Calculated properties

1. Ga$_{2}$TeSe$_{4}$ [I4/m]: DFT (r2SCAN) ΔH$_{f}$ -0.5 eV per atom